Q: What does GW (G₀W₀@PBE) give for ScInAlN₃ [Imm2]?
A: The computed band gap is 3.11 eV.